Calculated properties

Calculations on the breaking of the germanium-germanium bond in Ge(OH)2F-GeH3 (a molecular model of germanium) by the OH⁻ ion in water (3 additional explicit H₂O, etchant at 1 mol L⁻¹, associative reaction path) with LC-ωPBE-D3(BJ)/SMD//B3LYP-D4 (remark: this method missed its lab check) yield a free-energy change for forming the third intermediate (cleaved bond, new group at the reaction centre) from the separated reactants at 25 °C of 76.1 kJ mol⁻¹, a ΔG(isolated reactants → H-transfer TS4) at 25 °C of 71.3 kJ mol⁻¹ and a Gibbs free energy of the product complex relative to the separated reactants at 25 °C of -31.6 kJ mol⁻¹.
With ωB97M-V/C-PCM//B3LYP-D4, we obtain for the aqueous cleavage of the Si-O bond of Si(OH)3-OSi(CH3)3 (a cluster model of a silylated oxide or low-k film) by HF with H3O⁺ (3 further explicit waters, etchant at 1 mol/L, its parts already together, associative path) (remark: this method missed its lab check) a G(INT3, adduct) − G(separated reactants) at 25 °C of 30.5 kJ mol⁻¹, a free energy of the Si–O bond-breaking transition state TS4 relative to the isolated reactants at 25 °C of 37.0 kJ mol⁻¹ and a Gibbs free energy of the product complex relative to the separated reactants at 25 °C of 15.6 kJ mol⁻¹.